Calculated properties

When IrNi₁₆RhTa₄ [P1̄] is calculated with r²SCAN (remark: doubtful: the average over energy may be far from the value at the Fermi level itself, and can even change the other way), the density of states within about 0.4 eV of the Fermi level is 0.978 states/eV per atom.